RPBE run on Ni8ZnSi2 in C2/m, (51-1) surface (remark: on (51−1), next to Ni) finished: RPBE activation energy for N₂ dissociation from the gas phase = 1.94 eV, ΔE‡(N₂* dissociation, RPBE) = 2.17 eV, transition-state energy E_TS for dissociative adsorption of N₂ with the RPBE functional = 1.939 eV
RPBE run on HfMoGe in Pnma, (210) facet (remark: on (210), nearest to Hf and Mo) finished: RPBE activation energy for N₂ dissociation from the gas phase = 0.07 eV
RPBE run on Fe₄Pt in I4/m, (310) facet (remark: on (310), next to Fe) finished: RPBE activation energy for N₂ dissociation from the gas phase = 0.97 eV, ΔE‡(N₂* dissociation, RPBE) = 1.26 eV, transition-state energy E_TS for dissociative adsorption of N₂ with the RPBE functional = 0.967 eV, final-state energy E_FS for N₂ dissociation (adjacent fragments, RPBE) = -1.10 eV
RPBE run on LaRhH in Cmcm, (010) facet (remark: on (010), next to La and Rh) finished: RPBE activation energy for N₂ dissociation from the gas phase = 1.42 eV, final-state energy E_FS for N₂ dissociation (adjacent fragments, RPBE) = -0.68 eV, transition-state energy E_TS for dissociative adsorption of N₂ with the RPBE functional = 1.42 eV
RPBE run on FeCo₅ in P3̄m1, (011̄2) facet (remark: on (01−12), next to Co and Fe) finished: RPBE activation energy for N₂ dissociation from the gas phase = 1.60 eV, ΔE‡(N₂* dissociation, RPBE) = 1.75 eV, transition-state energy E_TS for dissociative adsorption of N₂ with the RPBE functional = 1.603 eV, final-state energy E_FS for N₂ dissociation (adjacent fragments, RPBE) = -0.44 eV
RPBE run on PrRu2B in Pnma, (101) surface (remark: on (101), with the saddle 0.21 eV below the gas) finished: RPBE activation energy for N₂ dissociation from the gas phase = 0.00 eV
RPBE run on C40 NbGe₂, (0001) facet (remark: on (0001), next to Ge and Nb) finished: RPBE activation energy for N₂ dissociation from the gas phase = 2.05 eV, ΔE‡(N₂* dissociation, RPBE) = 2.56 eV, final-state energy E_FS for N₂ dissociation (adjacent fragments, RPBE) = 0.66 eV
RPBE run on LaCu2Ge2 in I4/mmm, (112) surface (remark: on (112), next to Cu, Ge and La) finished: RPBE activation energy for N₂ dissociation from the gas phase = 2.68 eV, ΔE‡(N₂* dissociation, RPBE) = 2.77 eV, transition-state energy E_TS for dissociative adsorption of N₂ with the RPBE functional = 2.628 eV